Computed values

compound, space group, method, result
BiRu₂O₇, "I2₁2₁2₁, #24", DFT-r2SCAN, largest atomic moment 1.12 μB; magnetisation 0.00 T; size of the spin polarisation at Fermi level 0.00 %; lead of parallel spins over the best other order -63 meV per magnetic atom
Fe₂TiO₅, "C2/c, #15", r2SCAN+U, shear modulus 89 GPa; Young's modulus 233 GPa